DFT results

[optB88-vdW] Sn5Ge7 (P3), Al substituting for Sn (next to 1 Ge and 3 Sn), 1 in 15: D(E) averaged from about 0.4 eV below to about 0.4 eV above E_F = 0.142 states/eV per atom
[PBEsol] Fe₈Pt₂NiPd (C2/m): D(E) averaged from about 0.4 eV below to about 0.4 eV above E_F = 0.994 states/eV per atom, spin polarization around the Fermi energy = -30.34 %, largest atomic spin magnetic moment = 2.648 μB, mixing enthalpy with respect to Cmmm Fe₄PtNi and Cmmm Fe₄PtPd = 8.815 meV per atom
[r2SCAN] Ca₂HfZrSb₄ (P2/m), arsenic substitutional on antimony (As_Sb) (next to 3 Ca, 1 Hf and 2 Zr), 1 of 16 replaced: D(E) averaged from about 0.4 eV below to about 0.4 eV above E_F = 0.208 states/eV per atom
[SG4] SnZrNb₂S₈ (P2/m): D(E) averaged from about 0.4 eV below to about 0.4 eV above E_F = 0.432 states/eV per atom
[TM] Cu4MnSe4 (I-42m): D(E) averaged from about 0.4 eV below to about 0.4 eV above E_F = 0.474 states/eV per atom, spin polarization around the Fermi energy = 49.60 %, largest atomic spin magnetic moment = 3.537 μB
[PBEsol] Y₈C₃NSe₄ (R-3m), zirconium substitutional on yttrium (Zr_Y) (next to 2 C and 1 N), 3.12% Zr-doped: D(E) averaged from about 0.4 eV below to about 0.4 eV above E_F = 0.198 states/eV per atom
[WC] Ba2La4Sb3O2 (I4/mmm): D(E) averaged from about 0.4 eV below to about 0.4 eV above E_F = 0.378 states/eV per atom
[HSE06] CaPt₂AuO₆ (C2/m), sulfur substitutional on oxygen (S_O) (3-fold site), 1 of 18 replaced: D(E) averaged from about 0.4 eV below to about 0.4 eV above E_F = 0.173 states/eV per atom
[LDA] L12 MnPt₃ (Pm-3m), arsenic substitutional on manganese (As_Mn), 1 of 8 replaced: D(E) averaged from about 0.4 eV below to about 0.4 eV above E_F = 0.864 states/eV per atom, spin polarization around the Fermi energy = 30.99 %, net spin magnetization integrated over the cell = 29.53 μB, largest atomic spin magnetic moment = 3.644 μB
[r2SCAN] VWRu₆ (P-6m2), neutral tungsten on the ruthenium site (W_Ru) (site 2 of 2), supercell of 24 atoms: D(E) averaged from about 0.4 eV below to about 0.4 eV above E_F = 0.955 states/eV per atom
[r2SCAN] MgV4AlC2 (P-6m2), neutral Al vacancy, 32-atom cell: D(E) averaged from about 0.4 eV below to about 0.4 eV above E_F = 0.659 states/eV per atom
[r²SCAN+SOC] B2 RuAl (Pm-3m): D(E) averaged from about 0.4 eV below to about 0.4 eV above E_F = 0.721 states/eV per atom
[LDA] IrGe4 (P3121): D(E) averaged from about 0.4 eV below to about 0.4 eV above E_F = 0.240 states/eV per atom
[r²SCAN+SOC] RhPd₂In₄ (I4/mmm), neutral carbon interstitial (Cᵢ), supercell of 28 atoms: D(E) averaged from about 0.4 eV below to about 0.4 eV above E_F = 0.415 states/eV per atom
[r2SCAN] B2 VRu (Pm-3m), niobium substitutional on vanadium (Nb_V), 1 of 16 replaced: D(E) averaged from about 0.4 eV below to about 0.4 eV above E_F = 1.418 states/eV per atom
[r2SCAN] W₄MoGe₅Si₅ (P1), bismuth substitutional on germanium (Bi_Ge) (next to 2 Ge, 3 Si and 5 W), 1 of 10 replaced: D(E) averaged from about 0.4 eV below to about 0.4 eV above E_F = 0.171 states/eV per atom
[PBEsol] PdAu₆Al (Fmmm): D(E) averaged from about 0.4 eV below to about 0.4 eV above E_F = 0.329 states/eV per atom
[r2SCAN] Zr₄C₂SbS (P-6m2), neutral zirconium vacancy (V_Zr) (site 2 of 2), supercell of 32 atoms: D(E) averaged from about 0.4 eV below to about 0.4 eV above E_F = 0.363 states/eV per atom
[WC] CsFe2SbP (Cmcm): D(E) averaged from about 0.4 eV below to about 0.4 eV above E_F = 0.834 states/eV per atom, spin polarization around the Fermi energy = -58.55 %, largest atomic spin magnetic moment = 0.791 μB
[HSE06] Mn5Si3-type Y₅Si₃, hafnium substitutional on yttrium (Hf_Y) (8-fold site), 1 of 20 replaced: D(E) averaged from about 0.4 eV below to about 0.4 eV above E_F = 0.462 states/eV per atom
[PBEsol] La₃LuCr₄C₂Si₄ (Amm2): D(E) averaged from about 0.4 eV below to about 0.4 eV above E_F = 0.849 states/eV per atom, mixing enthalpy with respect to I4/mmm La₂Cr₂CSi₂ and I4/mmm Lu₂Cr₂CSi₂ = 13.66 meV per atom
[PBEsol] BaCo₂P₂O₈ (R-3), neutral phosphorus on the cobalt site (P_Co), supercell of 52 atoms: D(E) averaged from about 0.4 eV below to about 0.4 eV above E_F = 0.240 states/eV per atom, spin polarization around the Fermi energy = -99.95 %, net spin magnetization integrated over the cell = 20 μB, largest atomic spin magnetic moment = 2.505 μB
[HSE06] L12 TiPd₃, silver substitutional on palladium (Ag_Pd), 1 of 24 replaced (remark: doubtful): D(E) averaged from about 0.4 eV below to about 0.4 eV above E_F = 0.726 states/eV per atom
[PBEsol] LaSi (P2₁/m): D(E) averaged from about 0.4 eV below to about 0.4 eV above E_F = 0.817 states/eV per atom